{"compound": "YB₂C₂", "space_group": "I4/mcm", "method": "GGA-PBEsol", "phonon-limited resistivity along the most conductive direction at 300 K [uOhm cm]": 12.81, "ρ_max/ρ_min over crystal directions": 1.14, "phonon-limited electrical resistivity at 77 K from the Ziman formula [uOhm cm]": 0.98, "relative temperature coefficient of the electron-phonon resistivity, d(ln ρ)/dT, at 300 K [% per K]": 0.464, "Drude transport lifetime τtr at T = 300 K [fs]": 11.5, "plasma frequency (PBEsol) [eV]": 5.65}
{"compound": "Sn₃Co₄Sb₆S₃", "space_group": "R3̄", "method": "HSE06", "calculated Eg^dir [eV]": 0.73}
{"compound": "HfB₁₂", "space_group": "Fm3̄m", "method": "Eliashberg theory (on r2SCAN's linear response, with PBEsol's spin-orbit correction)", "ξ_clean (r²SCAN, incl. spin-orbit coupling correction, if any) [nm]": 121, "λ⟨ω²⟩ (r2SCAN, with any SOC correction) [meV²]": 1319, "ω_log [meV]": 11.1}
{"compound": "GaAs", "method": "TASK", "calculated TASK band gap indirectness (E_dir − Eg) [eV]": 0.00}
{"compound": "ScGd₃O₆", "space_group": "Cmc2₁", "method": "r²SCAN", "remark": "without LO-TO splitting", "highest phonon wavenumber at q = 0 (without LO–TO splitting) [cm-1]": 642}
{"compound": "ordered K₀.₅Na₀.₅O", "space_group": "P6₃/mmc", "method": "B3LYP", "calculated Eg^dir [eV]": 3.79, "crystallographic density Dx [g/cc]": 2.48}
{"compound": "MoBeO₄", "space_group": "P3₁21", "method": "r²SCAN", "fully quasi-harmonic mean linear thermal expansivity at T = 300 K computed with r2SCAN [ppm/°C]": 17.6, "absolute ratio of negative- to positive-Grüneisen mode contributions to thermal expansion at 300 K, calculated with r²SCAN [%]": 4}
{"compound": "ordered Ga₂SiAsTe₀.₅Se₁.₅", "space_group": "P3m1", "method": "vdW-DF3-opt2", "E_form [eV atom⁻¹]": -0.32}